[r²SCAN+rVV10] monoclinic HfO2 of space group P21/c doped with Al at a 3.12% cation-site fraction and F at a 1.56% anion-site fraction, stress-free, one quasi-random Hf31AlO63F cell: mean static permittivity (at fixed strain) = 17.1, lowest principal static permittivity (at fixed strain) = 14.1, middle principal static permittivity (at fixed strain) = 18.0, highest principal static permittivity (at fixed strain) = 19.2